compound & case & theory & remark & Gibbs energy barrier at 25 °C (largest rise from the reactants or any minimum reached first) [kJ/mol] & log10 of the Eyring rate per bond in s⁻¹ (25 °C, 1 mol/L of etchant) \\
\hline
the aqueous cleavage of the Si-O bond of Si(OSiH3)(OH)F-OSiH3 (a cluster model of SiO2) by H2PO4⁻ & 3 further explicit waters, etchant at 1 mol/L, associative path & r2SCAN-D4/SMD//B3LYP-D4 & this method missed its lab check & 35.7 & 6.5 \\